{"formula": "Mg4SnGeSi2N8", "sg": "P1", "case": "+2% [001] uniaxial strain", "xc": "PBEsol", "a-axis length [Å]": 5.129, "length of lattice vector b [Å]": 5.429, "cell parameter along the c axis [Å]": 6.770, "D_calc [g/cm3]": 4.024, "average nearest-neighbour interatomic distance [Å]": 1.872, "shortest bond length from N to its first coordination sphere [Å]": 1.739}
{"formula": "Zr3TiN2", "sg": "Pm", "xc": "LDA", "average volume per atom [A^3/atom]": 15}
{"formula": "Mg3ZnS4", "sg": "P-6m2", "xc": "HSE06@PBE", "calculated direct band gap [eV]": 2.666}
{"formula": "Ge2As2STe4", "sg": "Cm", "xc": "LDA", "average volume per atom [A^3/atom]": 26}